Computed values

metathesis reaction AlF₃ + Zn(C₂H₅)₂ → Al(C₂H₅)F₂ + Zn(C₂H₅)F in the gas phase / ωB97X-D3(BJ) / reaction entropy at 298 K and 1 bar 12.0 J/(mol K) / zero-point contribution to the reaction enthalpy 0.6 kJ/mol
neutral O atom interacting with a neutral Ta atom in vacuum, collision: head-on, energy: CM frame, electronic state: lowest found / scalar-relativistic PBE0 (remark: not checked against measurements) / distance of closest approach (at 300 eV) 0.674 Å / distance of closest approach (at 1000 eV) 0.4752 Å / distance of closest approach (at 3000 eV) 0.3233 Å
2H-tungsten diselenide, hydrogen interstitial defect neighboring a hydrogen interstitial defect (Hᵢ–Hᵢ), 2H polytype, at the measured lattice, charge 0, Ci but nearly C2h symmetry, local vibrational mode: the highest of 5, mainly a stretch of H-H / DFT-r2SCAN / anharmonic fundamental wavenumber (along this mode alone) 3873 cm-1 / anharmonic first-overtone wavenumber 7445 cm-1 / anharmonic fundamental wavenumber (with D in place of both H) 2801 cm-1 / anharmonic H/D wavenumber ratio 1.383 / anharmonic change of the wavenumber (from the harmonic one) -6.8 %
molybdenum(II) bromide in Cmce / r²SCAN+rVV10//rev-vdW-DF2 (remark: not checked against measurements) / harmonic free energy of formation at 200 °C (from solid Mo and Br2 gas at 1 bar) -0.705 eV/atom / harmonic free energy of formation at 300 °C (from solid Mo and Br2 gas at 1 bar) -0.650 eV/atom / harmonic free energy of formation at 400 °C (from solid Mo and Br2 gas at 1 bar) -0.596 eV/atom